Q: What does r2SCAN+D3(BJ) give for C$_{6}$H$_{4}$Br$_{2}$O$_{2}$S [Pc, No. 7] (+1% isotropic strain within the (001) plane)?
A: The lattice parameter a is 4.005 Å, the length of lattice vector b is 11.24 Å, the c-axis length is 9.703 Å, the crystal density is 2.421 g/cm3, the ⟨d$_{NN}$⟩ is 1.342 Å and the minimum first-shell coordination distance d$_{min}$ of S is 1.724 Å.

Task: estimate the DFT-PBEsol result for Ga$_{2}$Al$_{4}$N$_{3}$As$_{3}$ [Cm, No. 8] (+1% strain applied along the [010] axis).
Answer: mean density of states in a window of roughly ±0.4 eV centred on E$_{F}$ 0.118 states/eV per atom, strain energy per atom 0.668 meV per atom and stress along the uniaxial loading direction (positive for tension) 1.371 GPa

Q: What does DFT-r2SCAN give for FeZr$_{2}$Ga$_{2}$ [P4/mbm, No. 127]?
A: The V/N is 18 Å3/atom.

Task: estimate the TM result for Mo$_{4}$RuPt$_{2}$Ni [Amm2, No. 38].
Answer: calculated E$_{gap}$ 0.0 eV